First-principles data

Sn3SeS2 in C2/m / r²SCAN / cell volume per atom 25.4 Å³/atom
LuO3 in Cmcm, +2% biaxial strain in the (001) plane / GGA-PBEsol / cell volume per atom 11.3 Å³/atom